According to r2SCAN+D3(BJ), C13H6Se12 (P-1) (on the lattice of C13H6S12) has a DOS within ~0.4 eV of E_F of 0.052 states/eV per atom.
At the DFT-PBEsol level, WAs2 (C2/m, monoclinic) shows a R(589 nm) of 47.42 %, a real refractive index (589 nm) of 4.216, a k at 589 nm of 2.206, a real refractive index (193 nm) of 1.842 and a k at 193 nm of 3.065.
At the MACE-MPA-0 (machine-learned potential) level, CuAgNi2Al2 (Amm2, orthorhombic) (remark: doubtful: it relaxed to a cell whose proportions differ from the given one's by over 8%) shows a volume of 13 A^3/atom.
At the DFT (r2SCAN) level, NbCo3NiAg (R3m, rhombohedral) (at 6 gigapascals) shows a volume of 12 A^3/atom.
At the DFT-PBEsol level, Cd2Ru3O8 (C2/m, monoclinic) shows an average Cd-site bond length (6 nearest neighbors) of 2.303 Å.
According to vdW-DF-C09, ZrPt2S3Se3 (P3m1, trigonal) has an E_f of -0.8 eV per atom.
According to DFT-PBEsol, CoAg4Cu3 (P3m1, trigonal) has an E_f of 0.2 eV per atom.
According to DFT (r2SCAN), Nb3W3Ga2 (R32) (+1% biaxial strain in the (11-20) plane) has a volume of 16 A^3/atom.
According to vdW-DF-cx, MgTiIrAl (F-43m) has an E_f of -0.6 eV per atom.
According to PBEsol+DMFT, V2GaC MAX phase has a largest screened d-shell local moment in the paramagnetic phase of 0.146 μ_B, a maximum equal-time d-shell moment of 1.794 μ_B and a quasiparticle mass enhancement factor m*/m_b of 1.214.
At the hybrid DFT (HSE06) level, InAl3Sb2As2 (R3m, rhombohedral) (ε_biax = -0.75% in the (0001) plane) shows an out-of-plane strain normal to (0001) of 0.419 %.
At the DFT (r2SCAN) level, Pt3Pd2Cu (P-3m1, trigonal) shows a R(589 nm) of 72.39 %, a real refractive index (589 nm) of 1.999, a k at 589 nm of 4.468, a real refractive index (193 nm) of 1.313 and a k at 193 nm of 1.478.
According to DFT-PBEsol, Nb4CuTe8 (F-43m, cubic) (using the V4CuTe8 cell parameters) has a Poisson's ratio from the Hill-averaged bulk and shear moduli of 0.380, a polycrystalline P-wave velocity of 4.102 km s⁻¹, a transverse wave speed c_T in a polycrystalline solid of 1.808 km s⁻¹ and a Debye temperature Θ_D from the average sound velocity of 211.3 K.
At the DFT (r2SCAN) level, Ni5CoPd3Pt (Pmm2, orthorhombic) shows a mass density of 11.50 g/cc, an average nearest-neighbor distance of 2.534 Å, an a of 2.646 Å, a lattice parameter b of 3.548 Å, a cell parameter along the c axis of 13.33 Å and an average Ni-site bond length (12 nearest neighbors) of 2.608 Å.
At the rev-vdW-DF2 level, ZrMo3S7Te (P3m1) shows a DOS within ~0.4 eV of E_F of 0.187 states/eV per atom.
According to hybrid DFT (HSE06), MoPt3Si5 (P3m1, trigonal) has a volume of 16 A^3/atom.
According to SG4, Hf2IrPtCu2Al2 (P-4m2, tetragonal) has a volume of 15 A^3/atom.
At the r2SCAN-L level, YFe2Al2 (I4/mmm, tetragonal) (nonmagnetic calculation) (remark: doubtful: it includes the strain energy of another functional's geometry) shows an energy relative to the ferromagnetically initialized state of 184.1 meV per Fe atom.
At the PET-OMat-S (machine-learned potential) level, HfTi2N3 (C2/m, monoclinic) (remark: without LO-TO splitting) shows a highest-frequency Γ mode without LO–TO splitting of 599 cm-1.
According to hybrid DFT (HSE06), Sr9Cd4Bi9 (Pbam, orthorhombic) (ε_biax = +2% in the (010) plane) has a DOS within ~0.4 eV of E_F of 0.248 states/eV per atom, a strain energy per atom of 5.086 meV/atom and an average in-plane stress (σ_xx + σ_yy)/2 (tensile > 0) of 1.117 GPa.
At the PBEsol+DMFT level, YCuCoP2 (I-4m2) shows a computed band-gap energy of 0.0 eV.
According to hybrid DFT (HSE06), double perovskite Sr2AlTaO6 (Fm-3m) has an E_f of -3.2 eV per atom.
According to SevenNet-0 (machine-learned potential), La6Co2Pd (P-31m, trigonal) (remark: doubtful: it relaxed to a cell whose proportions differ from the given one's by over 8%; without LO-TO splitting) has a highest-frequency Γ mode without LO–TO splitting of 111 cm-1.
According to SevenNet-0 (machine-learned potential), Ti6Co4Si3Ge3 (Amm2, orthorhombic) has a lowest optical-branch frequency at the BZ center (negative for an imaginary mode) of 55.24 cm-1.